At the LAK on r2SCAN geometries level, an O atom (bonded to 2 In and 1 Ga; 1.64 Å from the defect) at an O vacancy holding two H (charge +2; as one H on metal and a hydroxyl; the missing O was bonded to 1 In and 2 Ga; nearest metals Ga at 1.9 Å, In at 2.2 Å, Ga at 2.5 Å, Ga at 2.8 Å and Ga at 3.6 Å) in amorphous In-Ga oxide (In:Ga = 1:2) (remark: such values missed their lab check; a learned potential made the glass) shows a ¹⁷O C_Q of -3.11 MHz.

At the r2SCAN level, an O atom (bonded to 1 In and 3 Zn; to 2 In and 2 Zn without the defect; 1.99 Å from the defect) at an O vacancy holding one H (charge -1; as H on metal; the missing O was bonded to 1 In and 2 Zn; nearest metals Zn at 1.7 Å, Zn at 1.9 Å, In at 2.1 Å, Zn at 3.3 Å and Zn at 3.5 Å) in In-Zn-O in the amorphous phase (In:Zn at. ratio 1:1) (remark: such values missed their lab check; a learned potential made the glass; it may ionize in a larger cell; metals trap two of the electrons, and in HSE06 such forms are almost never as stable as charge +1) shows a ¹⁷O C_Q of 3.74 MHz and an asymmetry parameter η of the electric field gradient tensor of 0.78.

At the r2SCAN level, an O atom (neighbours Ga at 1.89 Å (which has 3 O), Ga at 1.89 Å (4 O), Zn at 1.95 Å (4 O); 3.06 Å from the defect) at an O vacancy (charge 0; the missing O was bonded to 3 Ga; nearest metals Ga at 1.3 Å, Ga at 1.8 Å, Ga at 2.9 Å, Zn at 3.4 Å and Ga at 3.5 Å) in Ga-Zn-O in the amorphous phase (Ga:Zn at. ratio 2:1) (remark: such values missed their lab check; a learned potential made the glass; includes a lasting rearrangement of the glass) shows a ¹⁷O C_Q of 3.97 MHz and an asymmetry parameter η of the electric field gradient tensor of 0.23.

According to HSE06 on r2SCAN geometries, an O atom (bonded to 1 In, 1 Ga and 2 Zn at 1.94 to 2.15 Å) in amorphous In-Ga-Zn oxide (In:Ga:Zn = 2:1:2) (defect-free, quenched sample 7) (remark: such values missed their lab check; a learned potential made the glass) has a ¹⁷O C_Q of 3.41 MHz.

According to HSE06 on r2SCAN geometries, an O atom (bonded to 4 In; 2.41 Å from the defect) at interstitial H (charge -1; as H on metal; nearest metals In at 1.9 Å, In at 2.0 Å, In at 2.9 Å, Zn at 3.1 Å and Zn at 3.4 Å) in amorphous In-Zn oxide (In:Zn = 5:1) (remark: such values missed their lab check; a learned potential made the glass; usually not the lowest form at this charge; the sign means little, as η is near 1) has a ¹⁷O C_Q of 0.90 MHz.

At the r2SCAN level, an O atom (bonded to 3 In and 1 Ga at 1.90 to 2.26 Å) in In-Ga-O in the amorphous phase (In:Ga at. ratio 2:1) (melt-quench model no. 4, without defects) (remark: such values missed their lab check; a learned potential made the glass) shows a ¹⁷O C_Q of -3.22 MHz and an asymmetry parameter η of the electric field gradient tensor of 0.60.

According to HSE06 on r2SCAN geometries, an O atom (bonded to 2 Ga and 2 Zn; 3.20 Å from the defect) at an O vacancy holding two H (charge 0; as two H on metals; the missing O was bonded to 4 Zn; nearest metals Zn at 1.8 Å, Zn at 2.1 Å, Zn at 2.4 Å, Zn at 2.8 Å and Ga at 3.4 Å) in amorphous indium gallium zinc oxide with an atomic ratio of In:Ga:Zn = 1:3:6 (remark: such values missed their lab check; a learned potential made the glass) has a ¹⁷O C_Q of 3.36 MHz.

At the LAK on r2SCAN geometries level, an O atom (bonded to 3 In and 1 Zn; 3.85 Å from the defect) at an O vacancy holding one H (charge -1; as H on metal; the missing O was bonded to 4 In; nearest metals In at 1.9 Å, In at 2.1 Å, In at 2.4 Å, In at 2.9 Å and Ga at 3.5 Å) in amorphous indium gallium zinc oxide with an atomic ratio of In:Ga:Zn = 3:2:1 (remark: such values missed their lab check; a learned potential made the glass; it may ionize in a larger cell; metals trap two of the electrons, and in HSE06 such forms are almost never as stable as charge +1) shows a ¹⁷O C_Q of 3.06 MHz.

At the HSE06 on r2SCAN geometries level, an O atom (bonded to 2 In and 2 Zn; 3.74 Å from the defect) at interstitial H (charge +1; as a hydroxyl; nearest metals In at 2.5 Å, In at 2.6 Å, Zn at 2.7 Å, In at 2.8 Å and Zn at 2.9 Å) in In-Zn-O in the amorphous phase (In:Zn at. ratio 2:1) (remark: such values missed their lab check; a learned potential made the glass) shows a ¹⁷O C_Q of 2.12 MHz.

At the LAK on r2SCAN geometries level, an O atom (bonded to 2 Ga and 2 Zn; to 2 Ga and 1 Zn without the defect; 2.41 Å from the defect) at an O vacancy (charge +2; the missing O was bonded to 1 Ga and 3 Zn; nearest metals Ga at 2.0 Å, Zn at 2.1 Å, Zn at 2.6 Å, Zn at 2.7 Å and Ga at 3.2 Å) in Ga-Zn-O in the amorphous phase (Ga:Zn at. ratio 1:5) (remark: such values missed their lab check; a learned potential made the glass) shows a ¹⁷O C_Q of -3.84 MHz.

At the HSE06 on r2SCAN geometries level, an O atom (bonded to 3 In at 2.12 to 2.21 Å) in amorphous indium gallium zinc oxide with an atomic ratio of In:Ga:Zn = 4:1:1 (melt-quench model no. 6, without defects) (remark: such values missed their lab check; a learned potential made the glass) shows a ¹⁷O C_Q of 2.19 MHz.

According to LAK on r2SCAN geometries, an O atom (bonded to 1 In and 3 Zn; 3.35 Å from the defect) at an O vacancy (charge 0; the missing O was bonded to 2 In and 2 Zn; nearest metals In at 1.8 Å, Zn at 1.8 Å, Zn at 2.5 Å, In at 2.7 Å and Zn at 3.1 Å) in In-Zn-O in the amorphous phase (In:Zn at. ratio 1:2) (remark: such values missed their lab check; a learned potential made the glass; the sign means little, as η is near 1) has a ¹⁷O C_Q of 1.91 MHz.